Simulation summary

Q: What does PBEsol give for Na2MgC2O6 (space group #166) (remark: without LO-TO splitting)?
A: The maximum zone-center phonon frequency (no LO-TO splitting) is 1465 cm⁻¹.

Q: What does SevenNet-l3i5 (machine-learned potential) give for Ca6Sn2O (space group #225) (remark: without LO-TO splitting)?
A: The maximum zone-center phonon frequency (no LO-TO splitting) is 253 cm⁻¹.

Task: estimate the PBEsol result for delafossite PtCoO2 ((0001)-plane biaxial strain: +2.4%, cell clamped out of plane) (remark: without LO-TO splitting).
Answer: maximum zone-center phonon frequency (no LO-TO splitting) 678 cm⁻¹
In experiments on unstrained PtCoO2 (delafossite, R-3m), the highest zone-centre phonon is 728 cm⁻¹ (A1g, highest of Raman-active modes only, Raman scattering).

Q: What does MACE-MPA-0 (machine-learned potential) give for Sc3GeO (space group #221) (remark: without LO-TO splitting)?
A: The maximum zone-center phonon frequency (no LO-TO splitting) is 406 cm⁻¹.

Task: estimate the r2SCAN+D3(BJ) result for Al2SnSe (space group #122) (remark: without LO-TO splitting).
Answer: maximum zone-center phonon frequency (no LO-TO splitting) 352 cm⁻¹

Q: What does r²SCAN give for ScInO3 (space group #194) (remark: without LO-TO splitting)?
A: The maximum zone-center phonon frequency (no LO-TO splitting) is 648 cm⁻¹.

Q: What does HSE06 give for MoPtAl2 (space group #123) (under biaxial strain of -1% in the (001) plane) (remark: without LO-TO splitting)?
A: The maximum zone-center phonon frequency (no LO-TO splitting) is 354 cm⁻¹.

Task: estimate the PET-OMat-S (machine-learned potential) result for Ti8Fe2ZnCd (space group #139) (+0.75% uniaxial deformation along [001]) (remark: without LO-TO splitting).
Answer: maximum zone-center phonon frequency (no LO-TO splitting) 328 cm⁻¹

Task: estimate the r²SCAN result for vanadium diantimonide (VSb2) (space group #140) (remark: without LO-TO splitting).
Answer: maximum zone-center phonon frequency (no LO-TO splitting) 237 cm⁻¹

Task: estimate the r2SCAN+D3(BJ) result for Sc2S3 (space group R-3) (remark: without LO-TO splitting).
Answer: maximum zone-center phonon frequency (no LO-TO splitting) 361 cm⁻¹

Task: estimate the SevenNet-0 (machine-learned potential) result for Nb3Ru4Ir (space group #139) (remark: without LO-TO splitting).
Answer: maximum zone-center phonon frequency (no LO-TO splitting) 174 cm⁻¹

Q: What does PET-MAD-S 1.6 (machine-learned potential) give for Ag2Zn3 (space group R-3m) (remark: without LO-TO splitting)?
A: The maximum zone-center phonon frequency (no LO-TO splitting) is 163 cm⁻¹.

Q: What does r²SCAN give for ordered MgS0.8Te0.2 (space group #119) ((001)-plane biaxial strain: +2%, cell clamped out of plane) (remark: without LO-TO splitting)?
A: The maximum zone-center phonon frequency (no LO-TO splitting) is 371 cm⁻¹.

Q: What does r²SCAN give for Ta3GeC (space group Cmcm) (remark: without LO-TO splitting)?
A: The maximum zone-center phonon frequency (no LO-TO splitting) is 727 cm⁻¹.

Task: estimate the GFN1-xTB (tight binding) result for In3AlP2As2 (space group P3m1) (-3% uniaxial strain along [1-100]) (remark: without LO-TO splitting).
Answer: maximum zone-center phonon frequency (no LO-TO splitting) 377 cm⁻¹

Q: What does PBEsol give for Mg2ZnCdPt2O8 (space group #44) (-1% uniaxial deformation along [010]) (remark: without LO-TO splitting)?
A: The maximum zone-center phonon frequency (no LO-TO splitting) is 674 cm⁻¹.

Q: What does PBEsol give for Mg2PbSnS4 (space group #10) (remark: without LO-TO splitting)?
A: The maximum zone-center phonon frequency (no LO-TO splitting) is 264 cm⁻¹.

Q: What does PBEsol give for Mg2SnSiN4 (space group #121) (-3% uniaxial deformation along [100]) (remark: without LO-TO splitting)?
A: The maximum zone-center phonon frequency (no LO-TO splitting) is 780 cm⁻¹.

Q: What does HSE06 give for Y3LuB4 (space group #8) (remark: without LO-TO splitting)?
A: The maximum zone-center phonon frequency (no LO-TO splitting) is 916 cm⁻¹.

Task: estimate the HSE06 result for spinel MgTi2O4 (remark: without LO-TO splitting).
Answer: maximum zone-center phonon frequency (no LO-TO splitting) 648 cm⁻¹

Task: estimate the GFN1-xTB (tight binding) result for In4As2PSb (space group #82) (under biaxial strain of +2% in the (001) plane) (remark: without LO-TO splitting).
Answer: maximum zone-center phonon frequency (no LO-TO splitting) 313 cm⁻¹

Task: estimate the HSE06 result for MgWRh2 (space group P4/mmm) (+4.5% biaxial strain in the (100) plane) (remark: without LO-TO splitting).
Answer: maximum zone-center phonon frequency (no LO-TO splitting) 225 cm⁻¹

Q: What does BEEF-vdW give for CdI2-type zirconium(IV) telluride (+1% uniaxial deformation along [11-20]) (remark: without LO-TO splitting)?
A: The maximum zone-center phonon frequency (no LO-TO splitting) is 202 cm⁻¹.

Q: What does PET-OMat-S (machine-learned potential) give for LiCuGa2Se4 (space group #121) (remark: without LO-TO splitting)?
A: The maximum zone-center phonon frequency (no LO-TO splitting) is 365 cm⁻¹.